Compound & Space group & Case & Method & Remark & Formation enthalpy [eV per atom] \\
\hline
Ti2Co2In & P4/mbm & - & MACE-MPA-0 (machine-learned potential) & - & -0.33 \\
ScTiPbN & No. 164 & P-3m1-ordered, unlike-pair fraction 17% & LDA & doubtful: it includes the strain energy of another functional's geometry & -1.38 \\
Hf3Cr2In3 & Immm & spins ferromagnetic & mBEEF & doubtful: it includes the strain energy of another functional's geometry & -0.02 \\
Ba2Ni4Sn3Bi & No. 115 & - & HSE06 & - & -0.38 \\